Simulation summary

ordered Rb₀.₅K₀.₅MgF₃ in No. 123, under biaxial strain of -0.8% in the (001) plane by DFT-PBE → energy relative to the unstrained cell 0.741 meV/atom, mean in-plane stress, positive in tension -1.080 GPa
carbon, isolated sheet, strained +1.2% along both in-plane axes by DFT-PBE → energy relative to the unstrained cell 9.452 meV/atom, mean in-plane stress, positive in tension 4.664 N/m